Calculated properties

compound	space group	method	result	expt.
ideal beta-cristobalite O2Si	-	r2SCAN	mean electronic permittivity 2.01	O2Si (α-quartz, P3121): electronic permittivity = 2.4
Br4K2Pd	P4/mmm	r2SCAN	mean electronic permittivity 3.10; mean static permittivity 5.0; mean polar phonon 17 meV; mean phonon 14 meV	-